First-principles data

1. Ga2BP3 (I-4m2): PBEsol bulk elastic modulus 105 GPa
2. ordered Sc0.8Ga0.2N (Immm): PET-OMAD-S (machine-learned potential) bulk elastic modulus 196 GPa
3. Sr2CuO2Cl (R-3m): PBEsol bulk elastic modulus 56 GPa
4. Mg3ZnSeTe3 (R3m): PET-OMAD-S (machine-learned potential) bulk elastic modulus 40 GPa
5. Al6P5As (C222): PBEsol bulk elastic modulus 84 GPa
6. CaNi3Al2 (P6/mmm): SevenNet-l3i5 (machine-learned potential) bulk elastic modulus 116 GPa
7. ordered Cd0.2Zn0.8O (I4/mmm): MACE-MPA-0 (machine-learned potential) bulk elastic modulus 156 GPa
8. AgLaCuGa2 (I-4m2): PBEsol bulk elastic modulus 91 GPa
9. RbInS2 (I4/mcm): PBEsol bulk elastic modulus 25 GPa
10. ordered PbS0.8Se0.2 (C2/m): LDA bulk elastic modulus 64 GPa
11. HfFe5 (F-43m): PET-OMat-S (machine-learned potential) bulk elastic modulus 160 GPa
12. Zr5VN6 (P-3m1): PBEsol (remark: not the ground state; doubtful) bulk elastic modulus 274 GPa
13. LiNbPtHg (F-43m): PBEsol bulk elastic modulus 163 GPa
14. BeSiSb2 (I-42d): PBEsol bulk elastic modulus 62 GPa
15. ordered CdGeP0.5As1.5 (C2): PET-OMAD-S (machine-learned potential) bulk elastic modulus 62 GPa
16. ordered Mo0.5W1.5Ta (P-3m1): PET-OMat-S (machine-learned potential) bulk elastic modulus 254 GPa
17. In4NP2Sb (P-4m2): PBEsol bulk elastic modulus 68 GPa
18. Ca2BiIO6 (R3): GAM bulk elastic modulus 55 GPa
19. Ti2TaAl3 (P2/m): PBEsol bulk elastic modulus 136 GPa
20. Sc4SiO8 (C2/m): SevenNet-l3i5 (machine-learned potential) bulk elastic modulus 130 GPa
21. ordered SrNiRuSi1.5Ge0.5 (C2): PET-OMat-S (machine-learned potential) bulk elastic modulus 78 GPa
22. Al3InP3Sb (Pmm2): GFN1-xTB (tight binding) bulk elastic modulus 71 GPa
23. D03 Mg3La: PBEsol bulk elastic modulus 40 GPa
24. MoNb (Fd-3m): PET-OMAD-S (machine-learned potential) bulk elastic modulus 203 GPa